HSE06 predicts that AgMg2GaS4 (I-42m) (on the lattice of AgCd2GaS4) has a calculated electronic band gap of 3.07 eV.
r2SCAN predicts that ordered ZnSn0.5Si0.5N2 (I-4, no. 82) (biaxially strained by +2% in the (001) plane) (remark: without LO-TO splitting) has an ω_max(Γ) of 784 1/cm.